Computed values

crystal  symmetry  system  experiment  method  remark  WF [eV]
ZrTiN2  P4/mmm  (110) surface, 6.6 Å film  -  DFT-PBEsol  -  2.5
D022 VAl₃  I4/mmm, tetragonal  (100) face, t_film = 7.5 Å  -  DFT-PBEsol  -  4.5
orthorhombic NiGe  Pnma, orthorhombic  (100) face, t_film = 8.1 Å  -  DFT-PBE  -  4.6
hcp Tc  -  (0001) face, t_film = 13.2 Å  Tc (P63/mmc): work function 4.58 eV (polycrystal)  DFT-PBEsol  -  4.8
TiSn2SSe5  Cm  sheet, 2 layers  -  DFT (LDA)  doubtful  5.9
delta-Ni₂Si  -  (010) face, t_film = 3.7 Å  Ni2Si (Pnma): work function 4.94 eV  DFT-PBE  -  4.6
HfZrTaSe₆  P312, trigonal  two-dimensional structure, 2 layers thick  -  DFT (LDA)  -  5.3
Ti2CO  R-3m  (11-20) surface, 9.0 Å film  -  RPBE  -  2.7
Ti2WSSe5  -  sheet  -  DFT-PBE  -  5.7
MgSc₂Ga₂  P4/mbm, tetragonal  (100) face, t_film = 3.6 Å  -  DFT (LDA)  -  3.6
Bi₂Te₃  -  Te-site P (P_Te) (6-fold site) in a sheet, sublattice concentration 1/21  -  DFT-PBE  -  5.4
TaNb₂C₃  Immm, orthorhombic  (010) face, t_film = 6.7 Å  -  rev-vdW-DF2  -  3.9